| Formula | Symmetry | System | Theory | Remark | Defect formation energy [eV] |
|---|---|---|---|---|---|
| MnNbF6 | No. 225 | neutral missing manganese atom (v_{Mn}), Mn-rich chemical potentials | r2SCAN+U | - | 1.21 |
| LaCrSe3 | Pnma | neutral La vacancy, La-rich | r2SCAN | - | 5.91 |
| La2SiO5 | P21/c | neutral Si vacancy, Si-rich | r2SCAN | - | 12.13 |
| Mn2GeS4 | Pnma | neutral S vacancy, site 4c at 0.09 0.25 0.78, S-rich | r2SCAN | - | 1.61 |
| ZnCN2 | I-42d | neutral N vacancy, N-rich | r2SCAN | - | 3.17 |
| LiCa3OsO6 | No. 167 | neutral missing lithium atom (v_{Li}), Li-rich chemical potentials | r2SCAN | - | 3.17 |
| SrSc2S4 | Pnma | neutral Sc vacancy, site 4c at 0.06 0.25 0.39, Sc-rich | r2SCAN | - | 8.55 |
| PuTcB2 | No. 62 | neutral missing plutonium atom (v_{Pu}), Pu-rich chemical potentials | r2SCAN | - | 3.90 |
| Ca2SnO4 (dicalcium stannate) | No. 55 | neutral missing oxygen atom (v_{O}), O-rich environment, lattice site 4h, frac. coords 0.14 0.81 0.5 | r2SCAN | - | 4.94 |
| Li6PS5I | Cc | neutral Li vacancy, site 4a at 0.2 0.32 0.01, Li-rich | r2SCAN | - | 3.73 |
| LaAgAl | No. 62 | neutral missing silver atom (v_{Ag}), Ag-rich chemical potentials | r2SCAN | ends as Al on Ag's site beside a vacancy of Al | 0.88 |
| ScNb2O6 | No. 14 | neutral missing scandium atom (v_{Sc}), Sc-rich chemical potentials | r2SCAN | - | 4.70 |
| Ca2Pd2Ga | No. 15 | neutral missing calcium atom (v_{Ca}), Ca-rich chemical potentials | r2SCAN | - | 2.50 |
| ordered In0.2Al0.8Sb | No. 44 | neutral missing indium atom (v_{In}), In-rich chemical potentials | r2SCAN+rVV10 | - | 2.82 |
| BaSiO3 (barium metasilicate) | No. 19 | neutral missing oxygen atom (v_{O}), Wyckoff position 4a at (0.18, 0.28, 0.54), O-rich limit | r2SCAN | - | 5.70 |
| BaY2Zn3 | P4/mmm | neutral Zn vacancy, site 2h at 0.5 0.5 0.21, Zn-rich | r2SCAN | - | 0.94 |